Computed values

crystal	case	functional	remark	result
As-vacancy defect close to the Al2O3-on-InAs(001) interface (InAs termination: In)	8.2 Å into the InAs from interface 2, the lower cation-terminated (001) face of InAs against Al2O3, at a site bonded to 4 In, Fermi level at the VBM of InAs, against grey As	HISS	one site in one model; not checked against measurements	defect formation energy E_f for q = +3 2.12 eV; defect formation energy E_f for q = +2 2.54 eV; defect formation energy E_f for q = +1 2.45 eV; defect formation energy E_f for q = 0 3.39 eV; defect formation energy E_f for q = -1 4.15 eV
the reaction HCHO* → CH2* + O* on Rh(111) precovered with 1.3 hfac per nm²	1.57 nm² cell, hfac: hexafluoroacetylacetonate	harmonic transition-state theory on r²SCAN+rVV10//rev-vdW-DF2	the same calculation in rev-vdW-DF2 missed its lab check on clean surfaces' barriers; any barrier to entering the layer is left out; the slab's lower magnetic state isn't used	log10 of the probability of reaction per impinging gas molecule at 300 °C, provided the layer does not block it -1.5
ZnO(0001) (wurtzite, hydroxylated, 5.6 bridging OH/nm²)	C atom (in CH3O; bonded to 3 H and O) of the adsorbed product of the step OH* + MeOH → OMe* + H2O, at a coverage of 0.92/nm²	HSE06 ΔSCF on r²SCAN+rVV10 geometries	not checked against measurements; the slab has an unscreened polarization field; the product may have lower forms	C 1s ΔBE vs. C bonded to 3 H and O in MeOH gas -2.62 eV
Ge(111) with one H on each top Ge atom	etch step (*Ge)GeCl3 + Cl(g) → *Ge• + GeCl4(g) (Cl• breaking the last Ge-Ge back bond; once the site has reacted with 2 HCl), lateral cell area of 1.25 nm²	HSE06-D3(BJ)//r²SCAN+rVV10	not checked against measurements; without the halogen atom's spin-orbit coupling	energy of adsorption before the reaction step (negative if bound) -0.29 eV
N2 on hydroxylated monoclinic HfO2(001) with 7.6 bridging OH per nm²	associative (non-dissociative) adsorption at 0.95 nm⁻²	ωB97M-V//r²SCAN+rVV10	not checked against measurements	adsorption energy, defined as E(adsorbate/surface) − E(surface) − E(free adsorbate) -0.24 eV
rearranged form of amorphous SiO2 with F	one impact of a neutral 35 eV Ar atom, incident along the normal, aimed at a point 0.1 Å from the highest atom, which is F, on a line that passes 0.10 Å from F 0.8 Å above the top and 1.02 Å from Si 0.4 Å below the top, slab at 0 K, at the moment of the greatest force on the projectile	PBEsol on r²SCAN geometries	not checked against measurements; one trajectory, not a mean; a learned potential made the glass	potential energy V (zero for the slab at rest with the projectile far away) 13.57 eV
SiH2CH3 on Co/Si-terminated CoSi(100) + 0.6 iPr-dad/nm² precoverage	1.56 nm² cell, iPr-dad: 1,4-diisopropyl-1,4-diazabutadiene	rev-vdW-DF2	-	net charge of the adsorbed species by Bader analysis 0.04 e; ΔΦ_ads -0.07 eV; harmonic ν_max of the adsorbate 3014 cm^-1
Ru(0001), with a full layer of H in fcc hollows	surface Ru atom (bonded to 2 H and 9 Ru, and to C of the adsorbate; 0.1 Å above the adsorbate-free surface's top heavy atom) beside intact adsorbed C2H2, coverage 0.99 per nm²	r²SCAN+rVV10	at best metastable, as a reacted form is lower; a bond of the surface opens	minimum Ru–H bond length 1.82 Å; longest Ru-H bond distance 1.83 Å; shortest Ru–Ru bond 2.63 Å; longest Ru–Ru bond length 2.75 Å; distance from surface Ru to the bonded C atom of the adsorbate 2.04 Å